DFT results

- B4Ir4LaLuN2 [No. 65]: r²SCAN-L (remark: doubtful: the cell and its end members may not have kept one structure) excess enthalpy over a mechanical mixture of I4/mmm LaIr2B2N and I4/mmm LuIr2B2N 6.472 meV atom⁻¹